First-principles data

Compound	Theory	Average DOS within approximately ±0.2 eV of the Fermi level [states/eV per atom]
B31 rhodium germanide	rev-vdW-DF2	0.496